Simulation summary

Ir3NiPt2 in P-1, no. 2 | HSE06 | cell volume per atom: 13.9 Å^3/atom